First-principles data

* fluorinated wurtzite ZnO(10-10), with 11.9 F per nm², ligand transfer F* + GeCl4 → Cl* + GeFCl3, which hands Cl to a top Zn atom (originally bonded to 4 F and 1 O), 1.34 nm² cell: transition-state theory on rev-vdW-DF2//r²SCAN+rVV10 (remark: r2SCAN+rVV10 missed its lab check on barriers; the surface is metastable, as it has a lower form) log10(rate/s⁻¹) per free site, from the gas at 1 Torr and 150 °C -1.1, log10(rate/s⁻¹) per free site, from the gas at 1 Torr and 250 °C -0.7, log10(rate/s⁻¹) per free site, from the gas at 1 Torr and 350 °C -0.4, log10 of the surface reaction rate constant in s⁻¹ at 150 °C, from the adsorbed state 6.0, log10 of the surface reaction rate constant in s⁻¹ at 250 °C, from the adsorbed state 7.1, log10 of the surface reaction rate constant in s⁻¹ at 350 °C, from the adsorbed state 7.9
* gaseous CFBrI, name: bromofluoroiodomethyl radical: ωB97X-D3(BJ) harmonic frequency 1 of 6 (lowest to highest) 149 1/cm, harmonic frequency 2 of 6 (lowest to highest) 291 1/cm, harmonic frequency 3 of 6 (lowest to highest) 355 1/cm, harmonic frequency 4 of 6 (lowest to highest) 436 1/cm, harmonic frequency 5 of 6 (lowest to highest) 834 1/cm, harmonic frequency 6 of 6 (lowest to highest) 1182 1/cm
* gas-phase reaction Ni(CO)3(PH3) → Ni(CO)3 + PH3: ωB97M(2)//PBE0-D3(BJ) (remark: this method missed its lab check) bond dissociation energy at 298 K (as an enthalpy) 135.7 kJ mol⁻¹
* gaseous pentakis(dimethylamido)niobium (Nb(NMe2)5), N atom (bonded to 2 C and Nb; N-C 1.44 to 1.45 Å, N-Nb 2.03 Å; one of 4 alike), isolated molecule: HSE06 ΔSCF on r²SCAN+rVV10 geometries (remark: its lab check passed, but lacked some of these elements) N 1s core ionization energy (vacuum-level reference, calibrated using one measured peak) 402.70 eV, XPS chemical shift of N 1s vs. N bonded to 3 H in NH₃(g) -2.82 eV
* hexagonal La2O3 (space group P-3m1), F on O's site, charge 0, spin 1/2, on the O site with 6 La at a mean 2.73 Å, about C3v symmetry, nucleus: La with 6 O at 2.33 to 2.79 Å and 1 F at 2.79 Å, 3.73 Å from the atom with the most spin, mean of 3 alike: DD-PBE0 on HSE06 geometries (remark: this charge is never the stable one; the defect's images may have set the spin's place) net spin within the atom's Voronoi cell 0.052 electrons
* reaction HF + Si(NH₂)₃(NHSiF₃) → SiF₃(NH₂) + SiF(NH₂)₃ in aqueous solution, undissociated molecules at 1 mol/L in pure water, no explicit solvent: r²SCAN-D4/SMD//B3LYP-D4 (remark: checked against only a few measurements; the continuum hydrates HF too weakly) reaction free energy at 25 °C -87.7 kJ mol⁻¹
* amorphous In-Ga-Zn-O (In:Ga:Zn = 1:3:2), O atom (bonded to 1 In, 1 Ga and 1 Zn; 3.00 Å from the defect) at an O vacancy (charge 0; the missing O was bonded to 2 In and 1 Ga; nearest metals Ga at 1.6 Å, In at 1.7 Å, In at 2.2 Å, Zn at 2.7 Å and Ga at 2.7 Å): LAK on r²SCAN geometries (remark: such values missed their lab check; a learned potential made the glass) ¹⁷O quadrupole coupling C_Q (eQV_zz/h) 3.22 MHz
* reaction Ru(C2H5)Cp(CO)2* + H* → RuCp(CO)2* + C2H6* on Ru(0001) precovered with 10.1 H per nm², 1.59 nm² cell: r²SCAN+rVV10//rev-vdW-DF2 (remark: the same calculation in rev-vdW-DF2 missed its lab check on clean surfaces' barriers; the barrier may be too high, as the path starts above the reactants' lowest state; the search may have missed a lower arrangement of the layer) ΔE‡ from the separately adsorbed reactants 1.21 eV
* SrTiO₃ (perovskite, 8 f.u.) with 1 Mg-for-Ti and 2 Nb-for-Ti substitutions, lowest arrangement found, stress-free, space group P1: LDA (remark: not checked against measurements) computed band gap 2.0 eV
* clean Au(111) single-crystal surface, ordered monolayer of the phosphonic acid C10H6F17O3P (R-PO(OH)2 → RPO3H* + ½ H2, R = 1H,1H,2H,2H-perfluorodecyl), 3.43 molecules per nm², 1 per cell: optB88-vdW on rev-vdW-DF2 geometries (remark: not checked against measurements; noisy by about 0.05 eV; without the herringbone reconstruction) work function of the bare surface 5.48 eV
* substitutional Ta on one Si site 4.4 Å below the Si-terminated (112) surface of tetragonal MoSi₂: BEEF-vdW on rescaled rev-vdW-DF2 geometries (remark: the same calculation in rev-vdW-DF2 missed its lab check on pure metals) substitutional formation energy E_form (Ta supplied by solid tantalum, Si removed to solid silicon) 1.60 eV
* aluminum-doped HfO₂, monoclinic P21/c polymorph, 6.25% cation-site substitution, 1.56% of O sites vacant as compensation, stress-free, one quasi-random Hf30Al2O63 cell: r²SCAN+rVV10 density ρ 9.788 g cm⁻³, effective frequency of the polar phonons 346 1/cm